DFT results

double perovskite Sr$_{2}$CuWO$_{6}$, for T = 300 K by r²SCAN → phononic part of the thermal conductivity for heat flow along the crystallographic a axis 2.7 W/mK, κ$_{L}$ along b 2.7 W/mK, lattice thermal conductivity κ$_{l}$ in the c direction 2.3 W/mK
YScOSe$_{2}$ [P4/nmm, no. 129], for T = 300 K by r²SCAN → lattice contribution to the thermal conductivity 6.3 W/mK, isotopically pure lattice thermal conductivity 6.5 W/mK, phonon thermal conductivity for a grain size of 100 nm 4.9 W/mK, lattice thermal diffusivity α$_{L}$ 3.5 mm²/s, isochoric volumetric heat capacity 1.79 MJ/(m³ K), heat-capacity-weighted mean anharmonic linewidth relative to frequency (%) 1.6
Li$_{16}$Nb$_{2}$ON$_{8}$ [R-3, no. 148], for T = 300 K by r²SCAN → phononic part of the thermal conductivity for heat flow along the crystallographic a axis 5.3 W/mK, κ$_{L}$ along b 5.3 W/mK, lattice thermal conductivity κ$_{l}$ in the c direction 5.1 W/mK
Gd$_{3}$MnGaS$_{7}$ [P6$_{3}$, no. 173], for T = 300 K by r²SCAN → lattice contribution to the thermal conductivity 1.7 W/mK, isotopically pure lattice thermal conductivity 1.8 W/mK, phonon thermal conductivity for a grain size of 100 nm 1.2 W/mK, lattice thermal diffusivity α$_{L}$ 0.97 mm²/s, isochoric volumetric heat capacity 1.80 MJ/(m³ K), heat-capacity-weighted mean anharmonic linewidth relative to frequency (%) 2.4
CoMn$_{3}$O$_{8}$ [P6$_{3}$mc, no. 186], for T = 600 K by r2SCAN+U → phononic part of the thermal conductivity for heat flow along the crystallographic a axis 14 W/mK, κ$_{L}$ along b 14 W/mK, lattice thermal conductivity κ$_{l}$ in the c direction 12 W/mK
La$_{2}$ZrS$_{5}$ [Pnma, no. 62], for T = 600 K by r²SCAN → phononic part of the thermal conductivity for heat flow along the crystallographic a axis 0.96 W/mK, κ$_{L}$ along b 1.5 W/mK, lattice thermal conductivity κ$_{l}$ in the c direction 1.2 W/mK
olivine-type Mg$_{2}$SiSe$_{4}$, for T = 300 K by r²SCAN → lattice contribution to the thermal conductivity 2.8 W/mK, isotopically pure lattice thermal conductivity 2.9 W/mK, phonon thermal conductivity for a grain size of 100 nm 2.0 W/mK, lattice thermal diffusivity α$_{L}$ 1.7 mm²/s, isochoric volumetric heat capacity 1.62 MJ/(m³ K), heat-capacity-weighted mean anharmonic linewidth relative to frequency (%) 2.1
CaB$_{4}$S$_{7}$ [Pmn2$_{1}$, no. 31], for T = 600 K by r²SCAN → phononic part of the thermal conductivity for heat flow along the crystallographic a axis 1.1 W/mK, κ$_{L}$ along b 1.7 W/mK, lattice thermal conductivity κ$_{l}$ in the c direction 2.0 W/mK
Ca$_{5}$Si$_{2}$N$_{6}$ [C2/c, no. 15], for T = 600 K by r²SCAN → lattice contribution to the thermal conductivity 1.6 W/mK, isotopically pure lattice thermal conductivity 1.6 W/mK, phonon thermal conductivity for a grain size of 100 nm 1.6 W/mK, lattice thermal diffusivity α$_{L}$ 0.61 mm²/s, isochoric volumetric heat capacity 2.66 MJ/(m³ K), heat-capacity-weighted mean anharmonic linewidth relative to frequency (%) 5.4
MgCoO$_{2}$ [P2$_{1}$/m, no. 11], for T = 600 K by r2SCAN+U → phononic part of the thermal conductivity for heat flow along the crystallographic a axis 6.0 W/mK, κ$_{L}$ along b 8.4 W/mK, lattice thermal conductivity κ$_{l}$ in the c direction 6.4 W/mK
BaCuScSe$_{3}$ [Cmcm, no. 63], for T = 300 K by r²SCAN → lattice contribution to the thermal conductivity 2.3 W/mK, isotopically pure lattice thermal conductivity 2.3 W/mK, phonon thermal conductivity for a grain size of 100 nm 1.8 W/mK, lattice thermal diffusivity α$_{L}$ 1.4 mm²/s, isochoric volumetric heat capacity 1.65 MJ/(m³ K), heat-capacity-weighted mean anharmonic linewidth relative to frequency (%) 2.5
Ba3Mn2V4O14F2 [C2/m], at 300 K by r2SCAN+U → lattice contribution to the thermal conductivity 1.8 W/mK, isotopically pure lattice thermal conductivity 1.8 W/mK, phonon thermal conductivity for a grain size of 100 nm 1.5 W/mK, lattice thermal diffusivity α$_{L}$ 0.80 mm²/s, isochoric volumetric heat capacity 2.19 MJ/(m³ K), heat-capacity-weighted mean anharmonic linewidth relative to frequency (%) 3.3
Mg$_{2}$ZnO$_{3}$ [Cc, no. 9], for T = 300 K by r²SCAN → lattice contribution to the thermal conductivity 27 W/mK, isotopically pure lattice thermal conductivity 29 W/mK, phonon thermal conductivity for a grain size of 100 nm 14 W/mK, lattice thermal diffusivity α$_{L}$ 10 mm²/s, isochoric volumetric heat capacity 2.62 MJ/(m³ K), heat-capacity-weighted mean anharmonic linewidth relative to frequency (%) 0.68
BaSr$_{2}$O$_{3}$ [P-3m1, no. 164], for T = 300 K by r²SCAN → phononic part of the thermal conductivity for heat flow along the crystallographic a axis 4.2 W/mK, κ$_{L}$ along b 4.2 W/mK, lattice thermal conductivity κ$_{l}$ in the c direction 4.2 W/mK
BiVO(PO$_{4}$) [P-1, no. 2], for T = 300 K by r2SCAN+U → phononic part of the thermal conductivity for heat flow along the crystallographic a axis 5.2 W/mK, κ$_{L}$ along b 5.5 W/mK, lattice thermal conductivity κ$_{l}$ in the c direction 5.3 W/mK
Sr$_{3}$V$_{2}$H$_{2}$O$_{5}$ [Immm, no. 71], for T = 300 K by r²SCAN → phononic part of the thermal conductivity for heat flow along the crystallographic a axis 7.7 W/mK, κ$_{L}$ along b 9.9 W/mK, lattice thermal conductivity κ$_{l}$ in the c direction 6.3 W/mK